* RP Sr$_5$Ti$_4$O$_{13}$, (001) film at +1% biaxial strain, space group Cmc21, the ideal Ruddlesden-Popper cell's axes a ≤ b: DFT-LDA (remark: the same calculation in r2SCAN+rVV10 missed its lab check; functionals disagree on how polar it is; the cell is polar, so this may be a frozen ferroelectric's response; its symmetry isn't settled; r2SCAN+rVV10 missed a lab check of how strain shifts anatase's soft mode) soft-mode frequency along a 28 cm-1, soft-mode frequency along b 28 cm-1, soft-mode frequency along c 173 cm-1, soft-mode share of the ionic permittivity along a 0.18, soft-mode share of the ionic permittivity along b 0.18, soft-mode share of the ionic permittivity along c 0.19
* an isolated pair of neutral Ti and Cu atoms, lowest electronic state found, classical scattering by the repulsive part of the potential, by centre-of-mass energy: scalar-relativistic ωB97M-V (remark: not checked against measurements) momentum-transfer cross section (at 100 eV) 3.20 Å², momentum-transfer cross section (at 300 eV) 1.93 Å², momentum-transfer cross section (at 1000 eV) 1.03 Å², momentum-transfer cross section (at 3000 eV) 0.532 Å²
* wurtzite AlN with B on 4.17% of the cation sites, stress-free, one quasi-random Al46B2N48 cell: r²SCAN+rVV10 (remark: this method missed its lab check) electromechanical coupling kt² 6.2 %
* clean Ru(0001) surface, reaction Ta(NtBu)(NMe2)3 → Ta(NtBu)(NMe2)2* + NMe2* (Ta(NtBu)(NMe2)3 = (tert-butylimido)tris(dimethylamido)tantalum) at a full inhibitor layer of aniline (bound by aniline → C6H6N* + ½ H2; 1.9 per nm²), 1.57 nm² cell: rev-vdW-DF2//r²SCAN+rVV10 (remark: not checked against measurements; from a constrained structure, not a true saddle) transition-state energy (relative to the separated reactants) 0.53 eV, activation barrier (from the adsorbed state) 1.47 eV, shift of the transition-state energy by the inhibitor (inhibited less uninhibited surface, each at its best site) 3.44 eV
* anatase-type TiO$_2$ with a clean exposed (101) plane, ordered monolayer of the thiol C11H24OS (R-SH → RS* + H*, R = 11-hydroxyundecyl, H* on a surface anion), 5.17 molecules per nm², 2 per cell: r²SCAN+rVV10 on rev-vdW-DF2 geometries (remark: this kind of calculation missed its lab check; such changes were mostly too negative; protons moved, so the layer isn't quite the equation's product) change in work function on coating (the step in the vacuum level, with no band bending) -0.43 eV
* anion dissociation (SbOBr⁻ → SbBr + O⁻, gas phase): ωB97M-V//ωB97X-D3(BJ) (remark: not checked against measurements) dissociation energy at 0 K 4.86 eV
* clean Rh(111) surface, surface Rh atom (bonded to 9 Rh, and to F of the adsorbate; level with the adsorbate-free surface's top heavy atom; one of 2 alike) beside intact adsorbed SF4, coverage 1.01 per nm²: r²SCAN on r²SCAN+rVV10 geometries Bader charge of Rh (ground state) 0.13 e, Bader charge of Rh (with the core hole, counting its charge) -0.01 e
* amorphous Ga$_2$O$_3$ (a-Ga$_2$O$_3$), O atom (bonded to 3 Ga; 2.41 Å from the defect) at an O vacancy holding two H (charge +2; as one H on metal and a hydroxyl; the missing O was bonded to 3 Ga; nearest metals Ga at 1.8 Å, Ga at 1.8 Å, Ga at 2.6 Å, Ga at 3.1 Å and Ga at 3.5 Å): r2SCAN meta-GGA (remark: such values missed their lab check; a learned potential made the glass) quadrupole coupling C_Q of ¹⁷O 5.53 MHz, field-gradient asymmetry η 0.34
* CuAu-ordered GaAlAs2 (P-4m2), P on Ga's site, an ordered alloy, in the growth that favours it most, with chemical potentials relative to the elements of -0.24 eV for P and -0.9 eV for Ga: r²SCAN with HSE06 band edges (remark: not converged with the cell's size; not checked against measurements) formation energy with Fermi level at valence band top (charge -2) 6.00 eV
* CH$_3$OH/Ni(111) adsorption system: detailed balance with unit sticking on r²SCAN+rVV10//rev-vdW-DF2 (remark: the same calculation in rev-vdW-DF2 missed its lab check on binding energies) log10 of the desorption rate constant in s⁻¹ (200 °C) 8.6, log10 of the desorption rate constant in s⁻¹ (300 °C) 9.8, log10 of the desorption rate constant in s⁻¹ (400 °C) 10.6
* hafnium zirconium oxide HfZrO$_4$ (Pc), substitutional Pt impurity at the Hf site (Pt$_{\mathrm{Hf}}$), net spin 1 μB at charge -3 and 0 μB at charge -4: DD-r²SCAN (remark: it has rearranged away from the named sites; one charge is never the lowest (negative U); the host also self-traps holes; such values missed their lab check) vertical emission energy if radiative (hole capture at charge -4) 2.57 eV, vertical photoionization energy (hole release from charge -3) 5.73 eV
* underdense amorphous InGaZnO$_4$ of density 4.75 g/cm³, Zn atom (neighbours O at 1.90, 1.94, 2.03 and 2.04 Å; nearest metal In at 2.87 Å; 4.36 Å from the defect) at an O vacancy holding two H (charge +1; as two H on metals; the missing O was bonded to 2 In and 1 Ga; nearest metals Ga at 1.7 Å, In at 2.0 Å, In at 2.4 Å, Ga at 3.3 Å and Zn at 3.9 Å): LAK on r²SCAN geometries (remark: a learned potential made the glass; the structure isn't a minimum in HSE06; this form is never the stable one in HSE06) net s spin on the atom (in its PAW sphere) 0.003 electrons, net p spin on the atom (in its PAW sphere) 0.004 electrons, net d spin on the atom (in its PAW sphere) 0.002 electrons